{"formula": "HfFeSi", "sg": "Pnma", "xc": "DFT (r2SCAN)", "density ρ [g/cc]": 9.75, "E_hull (compound itself excluded from the hull) [meV atom⁻¹]": -61, "cohesive energy of the solid [eV per atom]": 5.92, "density of states at the Fermi energy [per eV per atom]": 0.20}
{"formula": "BiU2N2", "sg": "I4/mmm", "xc": "DFT (PBE)", "density ρ [g/cc]": 12.33, "E_hull (compound itself excluded from the hull) [meV atom⁻¹]": -73, "cohesive energy of the solid [eV per atom]": 6.23, "density of states at the Fermi energy [per eV per atom]": 1.54}
{"formula": "Pd2PtGa", "sg": "P4/mbm", "xc": "DFT (r2SCAN)", "density ρ [g/cc]": 13.41, "E_hull (compound itself excluded from the hull) [meV atom⁻¹]": 13, "cohesive energy of the solid [eV per atom]": 4.66, "density of states at the Fermi energy [per eV per atom]": 0.63}
{"formula": "KRuF4", "sg": "P2_1/c", "xc": "DFT (r2SCAN)", "density ρ [g/cc]": 4.15, "E_hull (compound itself excluded from the hull) [meV atom⁻¹]": 62, "cohesive energy of the solid [eV per atom]": 4.08}
{"formula": "PbRuO(BO3)", "sg": "Pnma", "xc": "DFT (r2SCAN)", "density ρ [g/cc]": 7.16, "E_hull (compound itself excluded from the hull) [meV atom⁻¹]": 65, "cohesive energy of the solid [eV per atom]": 5.45}
{"formula": "NbNiGe", "sg": "Pnma", "xc": "DFT (r2SCAN)", "density ρ [g/cc]": 8.78, "E_hull (compound itself excluded from the hull) [meV atom⁻¹]": -99, "cohesive energy of the solid [eV per atom]": 5.52, "density of states at the Fermi energy [per eV per atom]": 0.55}
{"formula": "NaBeSb", "sg": "P2_13", "xc": "DFT (r2SCAN)", "density ρ [g/cc]": 3.55, "E_hull (compound itself excluded from the hull) [meV atom⁻¹]": 162, "cohesive energy of the solid [eV per atom]": 2.62, "observed": "NaBeSb (Ni2In type, P63/mmc): density = 3.71 g/cm³ (directly measured density)"}
{"formula": "Tl4NiOF4", "sg": "P4/nmm", "xc": "r²SCAN+U", "density ρ [g/cc]": 8.08, "E_hull (compound itself excluded from the hull) [meV atom⁻¹]": 85}
{"formula": "CaPt2Al", "sg": "P63/mmc", "xc": "DFT (r2SCAN)", "density ρ [g/cc]": 9.84, "cohesive energy of the solid [eV per atom]": 5.26, "density of states at the Fermi energy [per eV per atom]": 0.34}
{"formula": "CeIrSi2", "sg": "Cmcm", "xc": "DFT (PBE)", "density ρ [g/cc]": 8.69, "E_hull (compound itself excluded from the hull) [meV atom⁻¹]": 5, "cohesive energy of the solid [eV per atom]": 6.14, "density of states at the Fermi energy [per eV per atom]": 0.98}
{"formula": "Y2MgNi2", "sg": "P4/mbm", "xc": "r²SCAN+rVV10", "density ρ [g/cc]": 5.31, "E_hull (compound itself excluded from the hull) [meV atom⁻¹]": 7, "cohesive energy of the solid [eV per atom]": 4.37, "density of states at the Fermi energy [per eV per atom]": 0.70}
{"formula": "RbSrF3", "sg": "R3c", "xc": "DFT (r2SCAN)", "density ρ [g/cc]": 3.75, "E_hull (compound itself excluded from the hull) [meV atom⁻¹]": 48, "cohesive energy of the solid [eV per atom]": 4.68}